Simulation summary

1. ZrI₄ on clean Cu(111), adsorbed without dissociation, 1.14/nm²: vdW-DF2 length of the shortest adsorbate-to-surface Zr-Cu bond 2.57 Å
2. amorphous oxide with a metal composition of In:Ga:Zn = 3:1:2, O atom (bonded to 1 In and 3 Zn; 3.17 Å from the defect) at an O vacancy holding two H (charge 0; as two H on metals; the missing O was bonded to 2 In and 1 Ga; nearest metals In at 1.8 Å, Ga at 2.1 Å, In at 2.4 Å, Ga at 3.1 Å and Zn at 3.4 Å): r²SCAN (remark: not checked against measurements; a learned potential made the glass; includes a lasting rearrangement of the glass; with the core hole its sign may differ) initial-state O 1s binding energy relative to the average for oxygen in the defect-free film 0.11 eV, initial-state ΔBE(O 1s) vs. the same atom without the defect 0.12 eV